{"compound": "CsInSe2", "space_group": "C2/c", "method": "HSE06", "calculated minimum direct band gap [eV]": 2.71}
{"compound": "Cu2MgSiSeS3", "space_group": "Cm", "method": "HSE06", "calculated minimum direct band gap [eV]": 2.68, "calculated Eg (with SOC) [eV]": 2.67, "density ρ [g cm⁻³]": 3.74, "formation energy with respect to competing phases [meV per atom]": 7}
{"compound": "InAgTeSe", "space_group": "I212121, no. 24", "method": "HSE06", "calculated minimum direct band gap [eV]": 0.92}
{"compound": "Ti3ZnBi2Sr2O12", "space_group": "C2, no. 5", "method": "HSE06", "calculated minimum direct band gap [eV]": 4.21}
{"compound": "TiSe2S", "space_group": "P21/m", "method": "HSE06", "calculated minimum direct band gap [eV]": 0.71, "calculated Eg (with SOC) [eV]": 0.52}
{"compound": "Sn3In8Zn3N14", "space_group": "P21, no. 4", "method": "HSE06", "calculated minimum direct band gap [eV]": 0.97}
{"compound": "TaZrPbTlO6", "space_group": "Pmn21, no. 31", "method": "HSE06", "calculated minimum direct band gap [eV]": 3.55, "density ρ [g cm⁻³]": 9.34}
{"compound": "WSrBa2O6", "space_group": "I4/m, no. 87", "method": "HSE06", "calculated minimum direct band gap [eV]": 4.50, "calculated Eg (with SOC) [eV]": 4.42, "density ρ [g cm⁻³]": 6.78, "formation energy with respect to competing phases [meV per atom]": -35}
{"compound": "ZnAgF5", "space_group": "C2/c, no. 15", "method": "r2SCANh", "calculated minimum direct band gap [eV]": 1.84, "density ρ [g cm⁻³]": 4.66, "formation energy with respect to competing phases [meV per atom]": 11}
{"compound": "LiTlFe4O8", "space_group": "F-43m", "method": "r2SCAN+U", "calculated minimum direct band gap [eV]": 1.32, "calculated Eg (with SOC) [eV]": 1.33}
{"compound": "Be3MnS4", "space_group": "I-42m", "method": "HSE06", "calculated minimum direct band gap [eV]": 3.47}
{"compound": "BeMgTe2", "space_group": "Pna21, no. 33", "method": "HSE06", "calculated minimum direct band gap [eV]": 3.24, "density ρ [g cm⁻³]": 4.35, "formation energy with respect to competing phases [meV per atom]": 38}